Calculated properties

- Li2NiCuO4 in P2/m, Ag substituting for Ni, 1 in 4: DFT-r2SCAN density of electronic states g(E) within roughly 0.4 eV on either side of the Fermi level 0.213 states/eV per atom